Calculated properties

- hydroxyl-covered monoclinic HfO2(001) with a bridging OH density of 7.6 × 10¹⁴ cm⁻², surface O atom (bonded to H and 2 Hf, and to Hf of the adsorbate; 0.1 Å above the adsorbate-free surface's top heavy atom) beside intact adsorbed HfCl4, 0.95 nm⁻² coverage: r²SCAN on r²SCAN+rVV10 geometries (remark: partly dissociated, with a bond stretched by over 18%) Bader charge on O in the ground state -1.35 e, QTAIM charge of O in the presence of the core hole, including the hole's charge -0.86 e
- HfN (Fm-3m), dissolved V, rich limits set by the pure elements or spontaneous vacancies, ignoring other compounds: optB86b-vdW on r²SCAN geometries (remark: not checked against measurements) activation energy for interstitial diffusion at equilibrium under Hf-rich conditions, referenced to the most stable site 7.86 eV, activation energy for interstitial diffusion at equilibrium under N-rich conditions, referenced to the most stable site 9.51 eV
- CH3CH2OH* dissociation into CH3CH2O* + H* on the Ir(111) surface at an acac coverage of 3.1 nm⁻², 1.61 nm² cell, acac: acetylacetonate: harmonic transition-state theory on optB88-vdW//rev-vdW-DF2 (remark: the same calculation in rev-vdW-DF2 missed its lab check on clean surfaces' barriers; the layer has a lower arrangement that the search missed; the layer rearranges into a lower form than its reference; the search may have missed a lower arrangement of the layer; any barrier to entering the layer is left out) log₁₀ of the reaction probability per gas-surface collision at 300 °C, without blocking by the layer -6.5
- the gas-phase ion-pair formation e⁻ + LaCp2H → LaCpH⁺ + Cp⁻ + e⁻: ωB97M-V//ωB97X-D3(BJ) (remark: not checked against measurements) thermodynamic energy threshold E_thr at 0 K 7.57 eV
- gaseous Ir(allyl)(CO)3, name: (allyl)tricarbonyliridium: binary-encounter-Bethe (BEB) theory on G0W0 levels//ωB97X-D3(BJ) (remark: not checked against measurements) peak electron-impact TICS 23.6 Å², incident electron energy at maximum ionization cross section 80 eV
- a single Al adatom on Nb(100): transition-state theory on RPBE with r²SCAN+rVV10's prefactor (remark: the same calculation in r2SCAN+rVV10 missed its lab check on barriers) Γ_hop per path in the easiest direction at 25 °C 7.3e-07 s⁻¹, Γ_hop per path in the easiest direction at 100 °C 0.0048 s⁻¹, Γ_hop per path in the easiest direction at 250 °C 110 s⁻¹, Γ_hop per path in the easiest direction at 400 °C 28000 s⁻¹
- amorphous Al2O3 with 7.2 OH per nm², band of the O-H stretch of hydrogen-bonded OH bonded to two Al (the lower in wavenumber of 2 such; one mode per cell) at the reacting site after the step O-H* + HfCl4 → O-HfCl3* + HCl, 1.1 nm² cell: rev-vdW-DF2 (remark: not checked against measurements; one small patch, and a learned potential made the glass; other bonds also changed, which the equation doesn't show; the product may have lower forms) surface-normal component of the infrared intensity per cell 0.2 km/mol
- cubic CdS (F-43m, cubic), Ag at an interstitial site: r2SCAN QTAIM charge of the Ag atom with the defect in the +1 charge state 0.34 e